First-principles data

Compound; Symmetry; Case; Method; Remark; Result
Ni₇Fe₂Mn₅; No. 123; +3.6% biaxial strain parallel to (001), zero out-of-plane strain; MEAM (force field); -; "energy relative to the unstrained cell 26.84 meV/atom; mean in-plane stress, positive in tension 9.363 GPa"
ordered RuSi₀.₇₅Ge₀.₂₅; No. 146; -2.4% uniaxial deformation along [1-100]; DFT (r2SCAN); -; "energy relative to the unstrained cell 7.231 meV/atom; uniaxial stress, positive in tension -7.324 GPa"
SiO2; P6222; -1.6% uniaxial strain along [0001]; DFT (PBEsol); -; "energy relative to the unstrained cell 1.072 meV/atom; uniaxial stress, positive in tension -1.531 GPa"
PbBeNa₂P₂; No. 156; -2% (0001) biaxial strain; PET-OMAD-S (machine-learned potential); -; "energy relative to the unstrained cell 6.900 meV/atom; mean in-plane stress, positive in tension -2.700 GPa"
rock-salt ZnO; Fm-3m; +0.75% uniaxial strain along [001]; LDA+U; -; "energy relative to the unstrained cell 0.210 meV/atom; uniaxial stress, positive in tension 1.319 GPa"
Sn₂Pb₄Se₅Te; No. 156; [1-100], [11-20] shear strain component = +1.2%; DFT (PBEsol); -; "energy relative to the unstrained cell 0.407 meV/atom; shear stress 0.382 GPa"
Nb₉AsO₂₅; No. 85; -1.5% uniaxial deformation along [110]; PET-MAD-S 1.6 (machine-learned potential); -; "energy relative to the unstrained cell 1.922 meV/atom; uniaxial stress, positive in tension -2.957 GPa"
Sc6AsN5; P31m; +0.5% biaxial strain in the (0001) plane; DFT (PBEsol); -; "energy relative to the unstrained cell 0.209 meV/atom; mean in-plane stress, positive in tension 0.434 GPa"
Ti₃Sr₂BaO₉; No. 164; +1.6% uniaxial deformation along [11-20]; DFT (r2SCAN); -; "energy relative to the unstrained cell 2.723 meV/atom; uniaxial stress, positive in tension 4.673 GPa"
In₅P₂Bi₂Sb; No. 5; -1.5% (001) biaxial strain; PET-OMAD-S (machine-learned potential); -; "energy relative to the unstrained cell 3.223 meV/atom; mean in-plane stress, positive in tension -1.066 GPa"
Rb2AgTlF6; C2/m; -2% uniaxial strain along [100]; DFT (r2SCAN); -; "energy relative to the unstrained cell 0.770 meV/atom; uniaxial stress, positive in tension -0.573 GPa"
Co₂UGe₂; No. 139; +2.4% (001) biaxial strain; DFT (r2SCAN); doubtful; "energy relative to the unstrained cell 8.585 meV/atom; mean in-plane stress, positive in tension 3.567 GPa"